compound & symmetry & system & method & average O 1s binding energy (core-hole method) [eV] & largest O 1s core-level shift between any two sites [eV] \\
\hline
Y$_4$Al$_2$O$_9$ & P2$_1$/c & element: O & r2SCAN, with a core hole & 527.77 & 1.15 \\